* orthorhombic CaTi2O5 [Pmmn, No. 59]: r2SCAN field gradient Vzz (Ca) -3.37 ×10²¹ V/m², field gradient's asymmetry (Ca) 0.36, quadrupole coupling size (Ca) 3.33 MHz, highest NQR line (Ca) 0.704 MHz, field gradient Vzz (Ti) -1.78 ×10²¹ V/m², field gradient's asymmetry (Ti) 0.67
* monoclinic PtTe2F [C2/m, No. 12]: r²SCAN+rVV10 electron mass (along c) 0.12 m_e, electron mass (along b) 0.72 m_e, electron mass (normal to the bc plane) 5.7 m_e
* hexagonal LaNiPt3B [P6/mmm, No. 191]: r2SCAN nearest neighbours (Pt–B) 2.22 Å, nearest neighbours (Ni–Pt) 2.63 Å, nearest neighbours (La–Ni) 3.15 Å, nearest neighbours (La–Pt) 3.15 Å
* CsKSeS [P3m1]: r²SCAN+rVV10 electrons per atom (filled shells, S 3p) 4.9, band centre from the valence band top (filled shells, S 3p) -1.83 eV